{"formula": "Ba3Fe2PbO9", "sg": "P-3m1", "xc": "M06-SX", "remark": "not the ground state", "calculated energy band gap [eV]": 0.0}